Simulation summary

Crystal, Space group, System, Functional, Calculated energy band gap [eV]
TlGeI3, R3m, +1.6% uniaxial strain along [0001], GW (G₀W₀@PBE), 1.57